Simulation summary

crystal  symmetry  case  functional  remark  result
gas-phase dissociation SnH2(tBu)⁺ → SnH2 + tBu⁺  -  -  ωB97M-V//ωB97X-D3(BJ)  not checked against measurements  fragmentation energy at 0 K 1.11 eV
baddeleyite-type HfO<sub>2</sub>  -  Bi<sub>Hf</sub>, net spin 1 μB at charge 0 and 0 μB at charge -1  HISS  one charge is never the lowest (negative U); the host also self-traps holes; such values missed their lab check  PL band width W(0 K) for hole capture by the -1 state 0.56 eV
gaseous MoO2H  -  name: hydridodioxomolybdenum  ωB97X-D3(BJ)  -  ZPVE 0.343 eV
diffusion of the Co vacancy along the coincidence interface of B20 CoSi(001) with Ta-terminated WC-type TaN(0001)  -  matched at 8:21 surface cells, rotated by 0°, TaN strained by -0.5% and -1.5%  DFT (r2SCAN)  this method missed its lab check; an idealized interface; the host has moments that may be an artifact; not relaxed in its magnetic state; the interface was relaxed in a higher electronic state  point-defect segregation energy from bulk CoSi (negative if exothermic) -0.38 eV
monoclinic Ga<sub>2</sub>O<sub>3</sub>  -  F<sub>i</sub>  DD-RSH-CAM  the guest may have taken a host atom's site  d<sub>NN</sub>(F–Ga) at q = +3 1.94 angstrom; d<sub>NN</sub>(F–Ga) at q = +2 1.92 angstrom; d<sub>NN</sub>(F–Ga) at q = +1 1.94 angstrom
oxygen vacancy in amorphous In–Zn–O (In:Zn = 1:2)  -  -  DD-PBE0  a learned potential made the glass; not checked against measurements; some of its traps are shallow in r2SCAN, and may ionise in a larger cell  sample-to-sample standard deviation of the ε(+2/0) charge transition level, each charge state at its most stable site 0.14 eV
gas-phase ion-pair formation e⁻ + IrCp(CO)(PH3) → IrCp(PH3)⁻ + CO⁺ + e⁻  -  -  r2SCAN-D4//ωB97X-D3(BJ)  not checked against measurements  thermochemical threshold at 0 K 16.15 eV
SiO<sub>2</sub>(101) surface (α-cristobalite) bearing 4.9 OH/nm² as single silanols  -  reaction O-Si(SiCl3)Cl2* + H2O → O-Si(SiCl3)Cl(OH)* + HCl (co-reactant's ligand exchange; following O-H* + Si2Cl6 → O-Si(SiCl3)Cl2* + HCl; the grafted Si is bonded to one O of the surface; SiCl3 = trichlorosilyl), 1.63 nm² cell  ωB97M-V//r2SCAN+rVV10 with a CCSD(T) cluster correction  r2SCAN+rVV10 missed its lab check on barriers  barrier height referenced to the adsorbed state 0.56 eV; saddle-point energy relative to the separated reactants -0.03 eV; energy barrier of the reverse surface reaction, from adsorbed products 0.61 eV
free pair of neutral yttrium and platinum atoms  -  lowest electronic state found  scalar-relativistic r2SCAN  -  HOMO level at 0.8 Å separation -3.04 eV; HOMO level at 0.9 Å separation -2.96 eV; HOMO level at 1 Å separation -2.89 eV; HOMO level at 1.1 Å separation -2.87 eV; HOMO level at 1.2 Å separation -2.83 eV; HOMO level at 1.3 Å separation -2.76 eV
3C-SiC  #216  O<sub>C</sub>, charge +2, no free-carrier scattering, 1e20 defects/cm³, 300 K, relaxation-time approximation  r2SCAN + T-matrix and Boltzmann transport  this method missed its lab check on dopants that give free carriers; the defect's scattering is probably a little low; may not be converged in the phonon mesh  upper cutoff frequency for 50% of the cumulative phonon thermal conductivity 3.3 THz; phonon MFP at 50% thermal conductivity accumulation 1000 nm
gas-phase dissociation SiF4(py)⁺ (in loosely held pieces) → SiF4 + pyridine⁺  -  py: pyridine  ωB97M-V//ωB97X-D3(BJ)  not checked against measurements  fragmentation energy at 0 K 0.13 eV
Mo(110)/BCC Ta(110) coincidence interface doped with H  -  one solute atom per 0.63 nm², matched at 9:8 surface cells, rotated by 19.5°, Ta strained by 1.1% and 1.1%  RPBE  the same calculation in r2SCAN missed its lab check; an idealized interface, with no sites tried inside the Ta; an atom of the conductor has entered the other material  change in Griffith work of interfacial separation per solute atom (Rice-Wang, negative if embrittling), solute on the tantalum fracture surface -0.99 eV
interstitial H atom in the vicinity of the a-HfO<sub>2</sub>/a-In<sub>2</sub>O<sub>3</sub> interface  -  0.5 Å into the amorphous HfO2 from interface 2, bonded to 1 O at charge +1, bonded to 2 In at charge -1, Fermi level at the VBM of amorphous In2O3, against H2 molecules  hybrid DFT (HSE06)  one site in one model; its depth differs with its charge; not checked against measurements  formation energy (q = +1) -2.85 eV; formation energy (q = -1) 4.03 eV
cubic CoSi<sub>2</sub>  #225  random substitution of cobalt by silicon, 12.1 per 100 lattice sites, or 36% of the Co sites  LDA on PBEsol geometries  a cell changed shape, which a film might not allow  DOS at E<sub>F</sub> 0.29 states/(eV atom)
β-Sn (701)[010] symmetric tilt grain boundary  -  -  DFT (PBEsol)  the same calculation in r2SCAN missed its lab check; may depend on the cell's size; the boundary is a wide layer; sensitive to the k-points  specific grain boundary energy 0.269 J/m2
gaseous RhS2  -  name: rhodium disulfide  CCSD(T)//ωB97X-D3(BJ)  not checked against measurements; a ground state's spin is unsure; lacks the spin-orbit correction  first VDE of the corresponding monoanion 3.00 eV
single W adatom on monolayer MoS<sub>2</sub>  -  -  DFT (PBEsol)  the same calculation in r2SCAN+rVV10 missed its lab check on barriers; the adatom is metastable, as it's lower once it enters or rearranges the surface; it may sink or react before it hops; assumes that the spin changes freely along the path  adatom migration barrier for hopping in the most favourable direction 0.916 eV
Ti(0001) with 3.4 F per nm² on its terrace  -  etch step *TiF2 + *F → TiF3(g) (the Ti is an adatom, and takes F from the terrace), 1.19 nm² cell  r2SCAN+rVV10  not checked against measurements; r2SCAN+rVV10's magnetism here may be an artefact  reaction energy with the products still adsorbed 0.58 eV; E<sub>rxn</sub> to the adsorbed product (lowest-energy configuration found) 0.51 eV
an isolated pair of neutral Cr and Ba atoms  -  lowest electronic state found  scalar-relativistic r2SCAN  -  HOMO level at 2.2 Å separation -2.87 eV; HOMO level at 2.4 Å separation -2.64 eV; HOMO level at 2.6 Å separation -2.41 eV; HOMO level at 2.8 Å separation -2.95 eV
single Ru adatom on the W(110) surface whose outermost layer is one-quarter Sb  -  -  transition-state theory on RPBE with r2SCAN+rVV10's prefactor  not checked against measurements; the adatom is metastable, as it's lower once it enters or rearranges the surface; the adatom is partly embedded, or the surface buckles under it; the added element's arrangement is assumed  hopping rate per path in the second easiest direction at 25 °C 8.4e-09 s⁻¹; hopping rate per path in the second easiest direction at 100 °C 0.00011 s⁻¹; hopping rate per path in the second easiest direction at 250 °C 5.5 s⁻¹; hopping rate per path in the second easiest direction at 400 °C 2200 s⁻¹
Rh(CH3CH(CH2)CH3)Cl2* → RhCl2* + CH3CH(CH2)CH3* on the Al/Rh-terminated RhAl(110) surface  -  -  harmonic transition-state theory on optB88-vdW//rev-vdW-DF2  the same calculation in rev-vdW-DF2 missed its lab check on barriers  lg(k<sub>fwd</sub>/s⁻¹) at 200 °C 4.9; lg(k<sub>fwd</sub>/s⁻¹) at 300 °C 6.3; lg(k<sub>fwd</sub>/s⁻¹) at 400 °C 7.3; log10 of the reverse reaction rate per site in s⁻¹ at unit coverages and 300 °C 4.5
diamond cubic Si  Fd-3m  Zn on Si's site next to Zn on Si's site, charge +1, spin 1/2, about C2h symmetry, nucleus: Si with 4 Si at 2.35 to 2.36 Å, 3.82 Å from the atom with the most spin, mean of 2 alike  r2SCAN on HSE06 geometries  probably depends on the cell's size; sensitive to the k-mesh; the isotropic part lacks core polarization  isotropic HFCC of ²⁹Si -5.34 MHz; anisotropic part b of the silicon-29 hyperfine interaction (where A∥ = a + 2b) -2.24 MHz
amorphous In-Ga-Zn-O (In:Ga:Zn = 1:4:1)  -  O atom (bonded to 3 Ga; 2.33 Å from the defect) at interstitial H (charge +1; as a hydroxyl; nearest metals Ga at 2.5 Å, In at 2.7 Å, Ga at 2.8 Å, In at 3.1 Å and Ga at 3.2 Å)  LAK on r2SCAN geometries  such values missed their lab check; a learned potential made the glass  oxygen-17 quadrupolar coupling C_Q 4.55 MHz
breaking of the silicon–silicon bond in Si(SiH<sub>3</sub>)(SnH<sub>3</sub>)(OH)-SiH<sub>3</sub> (a molecular model of SiGeSn) by the HF<sub>2</sub>⁻ ion in water  -  3 further explicit waters, etchant at 1 mol/L, associative path  PBE0-D3(BJ)/SMD//B3LYP-D4  this method missed its lab check; B3LYP-D4 and ωB97M-V disagree, so the saddle may be misplaced  maximum Gibbs energy rise from the reactants or any minimum to a later transition state at 25 °C 96.5 kJ mol⁻¹; lg(k/s⁻¹) per bond from Eyring theory at 25 °C and c(etchant) = 1 mol/L -4.1